DFT results

compound, symmetry, theory, remark, energy to give off solid Se [eV per Se atom]
LaAsSe, "C2/m, No. 12", r²SCAN+rVV10, -, 1.77
NaAlGe2Se2, "R3m, No. 160", r²SCAN+rVV10, the crystal is unstable, 0.15
MgHgSe2, Pmn21, r²SCAN+rVV10, the crystal is unstable, 0.37
spinel magnesium scandium selenide, -, r²SCAN+rVV10, -, 1.91
InAlSe2, C2/c, r²SCAN+rVV10, the crystal is unstable, 1.58
Mg2HfSe4, "Cmmm, No. 65", r²SCAN+rVV10, the crystal is unstable, 1.73
MgAl2Se4, "I-4, No. 82", r²SCAN+rVV10, -, 1.71
Cd6TeSe5, "P3m1, No. 156", r²SCAN+rVV10, -, 1.43
KIn3Al4Se8, "P1, No. 1", r²SCAN+rVV10, the crystal is unstable, 1.57